Calculated properties

According to PBE, Cd2SnGeO6 (space group R3) has an energy of formation of -1.3 eV per atom.
According to LDA, CrCs<sub>2</sub>S<sub>2</sub> (space group Ibam) (remark: doubtful: it includes the strain energy of another functional's geometry) has an energy of formation of -0.9 eV per atom.
At the SevenNet-l3i5 (machine-learned potential) level, SrC2N2Se2 (space group C2/c) shows an energy of formation of -0.4 eV per atom.
According to PET-OMat-S (machine-learned potential), Cu<sub>3</sub>Au (space group R-3m) has an energy of formation of 0.1 eV per atom. In experiments on Cu3Au (phase not stated), the formation enthalpy is -6.84 kcal/mol, or -0.0742 eV/atom (298.15 K).
At the PBE+D3(BJ) level, GaNaS<sub>2</sub> (space group P-6m2) shows an energy of formation of -0.3 eV per atom.
According to PBE+U, AlTlEu<sub>4</sub> (space group F-43m) has an energy of formation of -0.2 eV per atom.
At the r²SCAN level, SiGe (space group Pm) (remark: doubtful: it includes the strain energy of another functional's geometry) shows an energy of formation of 0.0 eV per atom.
According to LDA, Fe<sub>4</sub>InNaO<sub>8</sub> (space group F-43m) (remark: not the ground state; doubtful: it includes the strain energy of another functional's geometry) has an energy of formation of -1.5 eV per atom.
At the PBE level, CdLi<sub>2</sub>SiSe<sub>4</sub> (space group I-4) shows an energy of formation of -0.8 eV per atom.
At the PET-OMat-S (machine-learned potential) level, IrRu<sub>5</sub>MoW (space group Amm2) shows an energy of formation of -0.1 eV per atom.
At the PBEsol level, InAl<sub>3</sub>Ni<sub>4</sub> (space group Im-3m) shows an energy of formation of -0.5 eV per atom.
At the SCAN level, alpha-PbO2-type TiO<sub>2</sub> (remark: doubtful: it includes the strain energy of another functional's geometry) shows an energy of formation of -3.4 eV per atom. As measured, TiO2 (phase not stated) has a formation enthalpy of -944.7 kJ/mol, or -3.264 eV/atom (298 K).
According to PBEsol, TlAuSe<sub>2</sub> (space group I-4m2) has an energy of formation of 0.0 eV per atom.
According to PET-OMat-S (machine-learned potential), a freestanding sheet of In<sub>2</sub>PbTe<sub>4</sub> has an energy of formation of -0.3 eV per atom.
According to LDA, VCoTe4 (space group Cmmm, orthorhombic) has an energy of formation of -0.1 eV per atom.
At the PBEsol level, Cd<sub>5</sub>S<sub>2</sub>SeTe<sub>2</sub> (space group R3m) shows an energy of formation of -0.5 eV per atom.
According to SevenNet-0 (machine-learned potential), Cd<sub>2</sub>Mn<sub>6</sub>CN (space group P4/mmm) has an energy of formation of 0.0 eV per atom.
According to r²SCAN, Sn<sub>3</sub>RhLa (space group I4mm) has an energy of formation of -0.7 eV per atom.
According to r²SCAN, PbMn<sub>6</sub>GeC<sub>2</sub> (space group P4/mmm) (remark: doubtful: it includes the strain energy of another functional's geometry) has an energy of formation of 0.1 eV per atom.
At the PBE+SOC level, PbNbS<sub>2</sub> (space group P6<sub>3</sub>/mmc) (remark: doubtful: it includes the strain energy of another functional's geometry) shows an energy of formation of -0.8 eV per atom.
According to LDA, AlGaIn2O4 (space group P-3m1, trigonal) has an energy of formation of -2.1 eV per atom.
According to PBEsol, SnPbO<sub>3</sub> (space group Amm2) has an energy of formation of -1.5 eV per atom.
At the PBE level, B<sub>3</sub>V<sub>3</sub>N<sub>8</sub> (space group Pm) (remark: doubtful) shows an energy of formation of -0.5 eV per atom.
According to PBE, Rh<sub>5</sub>FeHf<sub>2</sub>B<sub>2</sub> (space group P4/mbm) has an energy of formation of -0.7 eV per atom.
According to PBE, beta-Sn3N4 (space group P63/m) has an energy of formation of 0.4 eV per atom.
At the PBE level, ScCrSi (space group Amm2) shows an energy of formation of -0.5 eV per atom.
According to SevenNet-0 (machine-learned potential), ZnLi<sub>6</sub>Cl<sub>8</sub> (space group Fm-3m) has an energy of formation of -1.7 eV per atom.
At the PBEsol level, PdFe3 (space group Cmmm) shows an energy of formation of 0.1 eV per atom.
According to r²SCAN, 4H-SiC (initial symmetry P63mc) (remark: doubtful: it includes the strain energy of another functional's geometry) has an energy of formation of -0.4 eV per atom. As measured, it has a formation enthalpy of -66.6 kJ/mol (4H).
At the r²SCAN level, Ga<sub>3</sub>As<sub>2</sub>Sb (space group Pm) shows an energy of formation of -0.4 eV per atom.
At the PBEsol level, Al4P3Sb (space group Cm) shows an energy of formation of -0.4 eV per atom.
According to r²SCAN+rVV10, petedunnite (CaZnSi2O6) (space group C2/c) has an energy of formation of -2.9 eV per atom.